Calculated properties

| Crystal | Space group | Case | Functional | Remark | ΔH_f [eV/atom] |
|---|---|---|---|---|---|
| Zn3Hg5Se4Te4 | P3m1 | Cm atomic arrangement with 50% mixed pairs | SOGGA11 | - | -0.34 |
| SnCu3O4 | Pc | - | BEEF-vdW | doubtful: it includes the strain energy of another functional's geometry | -0.70 |
| NaAc2OsSe6 | Fm-3m | - | SevenNet-0 (machine-learned potential) | - | -0.90 |
| Sn2HfSiO6 | R3 | - | rev-vdW-DF2 | - | -2.47 |